{"formula": "CuGeZr", "sg": "No. 139", "xc": "HSE06", "density of states within about 0.2 eV of the Fermi energy [states/eV per atom]": 0.222}
{"formula": "NiO₄V", "sg": "No. 74", "case": "(001) in-plane biaxial strain of +2.4%", "xc": "PBEsol", "density of states within about 0.4 eV of the Fermi energy [states/eV per atom]": 0.523, "spin polarization near E_F [%]": 9.81, "maximum local spin moment [μB]": 0.173}
{"formula": "Rh₃Te₂", "sg": "No. 155", "xc": "PET-OMat-S (machine-learned potential)", "remark": "without LO-TO splitting", "highest Γ-point phonon frequency [cm-1]": 207}
{"formula": "Fe8Ag", "sg": "I4/mmm", "case": "spins ferromagnetic", "xc": "PBEsol", "atomic volume [Å³/atom]": 11.8}
{"formula": "GaLi₇", "sg": "No. 2", "xc": "PBEsol", "density of states within about 0.2 eV of the Fermi energy [states/eV per atom]": 0.380, "Hill shear modulus [GPa]": 11.13, "Young's modulus (Voigt–Reuss–Hill average) [GPa]": 28.11, "isotropic Poisson ratio (VRH)": 0.263, "v_L (polycrystal) [km s⁻¹]": 4.949, "S-wave velocity of the polycrystalline material [km s⁻¹]": 2.808}
{"formula": "CoPd₅Pt₆", "sg": "No. 65", "xc": "EAM (force field)", "bulk modulus [GPa]": 270}
{"formula": "CdGeIn₂P₄", "sg": "No. 121", "xc": "HSE06", "calculated minimum vertical band gap [eV]": 1.536}
{"formula": "FeRhTi₄", "sg": "No. 123", "case": "uniaxial strain ∥ [110]: -1.5%", "xc": "r2SCAN", "lattice parameter along the a axis [Å]": 3.003, "c [Å]": 9.713, "D_calc [g/cc]": 6.641, "mean nearest-neighbour (NN) spacing [Å]": 2.597, "minimum distance from Rh to its nearest neighbors [Å]": 2.641, "longest Rh bond length in the first coordination shell [Å]": 2.677}